Calculated properties

* reaction Ni(Me-amd)2* → Ni(CH3NC(CH3)NCH2)(Me-amd)* + H* on Al/Ni-terminated NiAl(110) precovered with 1.8 CH3CH(CH2)CH3 per nm², 1.64 nm² cell, Me-amd: N,N'-dimethylacetamidinate: r²SCAN+rVV10//rev-vdW-DF2 (remark: the same calculation in rev-vdW-DF2 missed its lab check on clean surfaces' barriers) activation barrier from the adsorbed reactant 0.78 eV, energy of the transition state relative to the gas-phase reactant -2.36 eV, energy of the transition state less that on the clean surface, both relative to the gas 0.12 eV
* bare HfO2(-111) (monoclinic), reaction AlMe2(OiPr) → AlMe(OiPr)* + Me* (dissociative adsorption), 1.31 nm² cell: r²SCAN+rVV10 (remark: so low a frequency is only rough) lower bound on the transition state's imaginary frequency 173 cm-1
* hexagonal GaN, manganese–beryllium defect pair (Mn_Ga–Be_Ga), charge +1, spin 1, about Cs symmetry, nucleus: Ga with 4 N at 1.92 to 2.04 Å, 3.19 Å from the atom with the most spin, mean of 2 alike: HSE06 quadrupole coupling eQVzz/h of ⁶⁹Ga 27.9 MHz, field-gradient asymmetry η 0.46, net spin on the atom (in its Voronoi cell) 0.009 electrons, net s spin on the atom (in its PAW sphere) 0.003 electrons, net p spin on the atom (in its PAW sphere) 0.007 electrons
* Si0.5Ge0.5(100) fully covered by OH–Si–Ge–H dimers, with the adsorbates on alternating sides of the row, etch step (*Ge)2(*GeH)Si(OH) + HCl(g) → (*Ge)(*GeH)SiCl(OH) + *GeH (HCl breaking the Si-Ge back bond), at the Si that starts bonded to O at 1.66, Ge at 2.38, Ge at 2.39 and Ge at 2.46 Å, whose 2.39 Å bond breaks, 1.22 nm² cell: HSE06-D3(BJ)//r²SCAN+rVV10 (remark: its k-points omit Γ, so the gap may be too wide; one random arrangement of the alloy) theoretical gap of the thin slab with its surface states (before the step) 1.89 eV, highest occupied level of the slab (before the step, relative to vacuum) -4.99 eV, lowest unoccupied level of the slab (before the step, relative to vacuum) -3.10 eV, theoretical gap of the thin slab with its surface states (after the step, with any gaseous product gone) 2.00 eV, highest occupied level of the slab (after the step, with any gaseous product gone, relative to vacuum) -5.31 eV, lowest unoccupied level of the slab (after the step, with any gaseous product gone, relative to vacuum) -3.31 eV
* model 2 of the a-SiO2/a-InGaZnO4 interface with a nearby O vacancy and added F, 1.2 Å into the amorphous InGaZnO4 from interface 1: r2SCAN (remark: one site in one model; the defect moves or rebonds away from this site; a nearby site is lower; a lower state of another sort isn't counted; a lower structure may be missing; not checked against measurements) binding energy (positive if bound) relative to interstitial F 7.0 Å into the amorphous InGaZnO4 (Fermi level at the VBM of amorphous InGaZnO4) 2.32 eV
* diamond-cubic Ge [Fd-3m], Cd on Ge's site, at the measured lattice, charge -1, spin 1/2, about Cs symmetry, nucleus: Cd with 4 Ge at 2.51 to 2.58 Å, part of the defect, 2.58 Å from the atom with the most spin: DD-PBE0 on HSE06 geometries (remark: probably depends on the cell's size; sensitive to the k-mesh) net spin on the atom (in its Voronoi cell) 0.067 electrons
* wurtzite AlN [P63mc], Ge on Al's site next to a vacancy of N, net spin 1 μB at charge +1 and 0 μB at charge 0: HSE06 (remark: such barriers missed their lab check, and real ones can be far lower) classical capture barrier from the configuration-coordinate curves (electron capture at charge +1) 0.64 eV, Marcus capture barrier (electron capture at charge +1) 0.61 eV, Marcus capture barrier (hole capture at charge 0) 2.07 eV
* α-quartz SiO2 [P3221], hydrogen–sulfur defect pair (H_i–S_O), net spin 1 μB at charge 0 and 0 μB at charge -1, in a metastable form at charge -1: HSE06 (remark: one charge is never the lowest (negative U); such values missed their lab check) relaxation energy (charge 0, from the geometry of charge -1) 2.31 eV, relaxation energy (charge -1, from the geometry of charge 0) 2.77 eV
* CuCl(110) facet, ligand transfer Cl* + Zn(CH3)2 → CH3* + ZnCl(CH3), which hands CH3 to a top Cu atom (originally bonded to 3 Cl), 1.60 nm² cell: HSE06-D3(BJ)//r²SCAN+rVV10 (remark: r2SCAN+rVV10 missed its lab check on barriers; a lower path may exist; the product has a lower form; the whole slab distorted, so it may not be the real surface) overall barrier (largest rise from any state to a later one, desorption included) 1.72 eV
* amorphous In-Ga oxide (In:Ga = 1:5), Ga atom (bonded to 5 O; 3.00 Å from the defect) at interstitial H (charge -1; as a hydroxyl; nearest metals Ga at 2.5 Å, Ga at 2.5 Å, Ga at 2.6 Å, Ga at 2.6 Å and Ga at 3.0 Å): r2SCAN (remark: such values missed their lab check; a learned potential made the glass; metals trap two of the electrons, and in HSE06 such forms are almost never as stable as charge +1) quadrupole coupling C_Q of ⁷¹Ga 13.9 MHz, field-gradient asymmetry η 0.54
* 4H-SiC, vacancy–aluminum defect pair (Vac_C–Al_Si), on the hexagonal site of C and the quasi-cubic site of Si, net spin 0 μB at charge +1 and 1 μB at charge 0, in a metastable form at charge +1: HSE06 (remark: from an extrapolated curve; such barriers missed their lab check, and real ones can be far lower) classical capture barrier from the configuration-coordinate curves (electron capture at charge +1) 0.59 eV
* slab model of the tetragonal Hf0.5Zr0.5O2 (101) surface (P42/nmc, free-standing, 6 cation layers), indexed on a 3.6 × 3.6 × 5.2 Å cell, Hf and Zr in alternate planes, with 2 H2O taken up on each face, doped with 1 Si for Hf per 45 Å² cell, dopants in the outermost cation layer at the face with the higher vacuum level before doping: PBEsol on r²SCAN+rVV10 geometries (remark: the same calculation in r2SCAN+rVV10 missed its lab check) segregation energy from the film's middle (negative if favorable) -0.388 eV per Si
* tin segregated at the Ru(0001)∥N-terminated WC-type TaN(0001) coincidence interface, one solute atom per 1.01 nm², matched at 16:13 surface cells, rotated by 13.9°, TaN strained by 2.2% and 2.2%: r2SCAN (remark: not checked against measurements; an idealized interface, with no sites tried inside the TaN) segregation energy from a substitutional site in bulk Ru (negative if bound) (most stable site) -0.42 eV
* orthorhombic Hf0.5Zr0.5O2 between W(001) electrodes, Hf atom (bonded to 5 O at 2.10 to 2.23 Å, 1 F at 2.17 Å and 1 W at 3.74 Å; bonded to the added F; 2.6 Å into the orthorhombic Hf0.5Zr0.5O2 from the electrode's outer plane that the polarization points towards) at F on O's site (2.1 Å into the orthorhombic Hf0.5Zr0.5O2 from the electrode's outer plane that the polarization points towards) in a stack: PBEsol ΔSCF on r²SCAN geometries (remark: atoms' shifts narrowly missed their lab check; one small model of the interface; without the defect, a final state screened by an electron from the metal, up to 1 eV under the poorly screened one; a final state screened by an electron from the metal, up to 1 eV under the poorly screened one; the frozen core made Hf's shifts 21% too large in test molecules) core-level Hf 4f binding-energy shift (relative to the same atom without the defect) 0.13 eV, initial-state part of the Hf 4f shift (relative to the same atom without the defect) 0.30 eV, final-state (screening) part of the Hf 4f shift (relative to the same atom without the defect) -0.17 eV
* Ti2N [P42/mnm], calcium diffusion by exchange with a vacancy, on Ti's site, paired with a vacancy of Ti: optB86b-vdW on r²SCAN geometries (remark: the same calculation in r2SCAN missed its lab check) activation energy of diffusion at a fixed vacancy concentration 1.95 eV
* free-standing (211) slab of antipolar orthorhombic (Pbca) Hf0.5Zr0.5O2 with 5 cation layers, indexed on a 10.0 × 5.2 × 5.1 Å cell, Hf and Zr in alternate planes, with 8 H2O taken up on each face per 90 Å² cell: r²SCAN+rVV10 (remark: not checked against measurements; some molecules are loosely bound and turn easily; sensitive to the arrangement of H) change from the bulk in the spacing between cation layers 1 and 2 (counted from the face with the higher vacuum level) 0.0 %, change from the bulk in the spacing between cation layers 4 and 5 (counted from the face with the higher vacuum level) -0.3 %